Computed values

[r2SCAN+rVV10] CoCp2 adsorbed on α-cristobalite SiO2(101) with 2.4 OSiMe3 and 2.4 OH per nm², coverage 0.61 per nm², intact (remark: distant slab atoms move, so it may depend on the cell's size; one of several forms of this termination): net Bader charge of the adsorbate = 0.01 e, adsorbate-induced shift of the vacuum level = -0.02 eV, magnitude of the net Hirshfeld spin moment on the adsorbate = 0.98 μB
[rev-vdW-DF2] cyclo[C(CHC)CCCHCHCH] adsorbed on Mo(321): net Bader charge of the adsorbate = -2.49 e, work-function difference between the surface with and without the adsorbate, one adsorbate per 1.11 nm² = -0.38 eV, wavenumber of the stiffest harmonic adsorbate mode = 3086 1/cm
[rev-vdW-DF2] chd adsorbed on Ru(0001) precovered with 1.9 C6H6 per nm², 1.59 nm² cell, chd: 1,3-cyclohexadiene: net Bader charge of the adsorbate = -0.53 e, work function change upon adsorption, ΔΦ = -0.08 eV, wavenumber of the stiffest harmonic adsorbate mode = 3006 1/cm
[rev-vdW-DF2] CH on I/Ir(111) at an I precoverage of 5.8 atoms/nm², 1.03 nm² cell: net Bader charge of the adsorbate = -0.31 e, work function change upon adsorption, ΔΦ = 0.15 eV, wavenumber of the stiffest harmonic adsorbate mode = 2986 1/cm